DFT results

Calculations on the intermediate in the aqueous cleavage of the Ge-O bond of Ge(GeH3)3-OH (a cluster model of germanium) by acid hydrolysis with H3O⁺ (3 further explicit waters, etchant at 1 mol/L, associative path; at this point: adduct) with B3LYP-D4/C-PCM yield an interatomic distance r(Ge-O) for the bond to the departing group of 2.461 Å.

With B3LYP-D4/C-PCM, we obtain for the intermediate in the aqueous cleavage of the Ge-O bond of Ge(GeH3)2(OH)-OGeH3 (a cluster model of germanium's native oxide) by acid hydrolysis with H3O⁺ (3 further explicit waters, etchant at 1 mol/L, associative path; at this point: adduct) an interatomic distance r(Ge-O) for the bond to the departing group of 1.986 Å.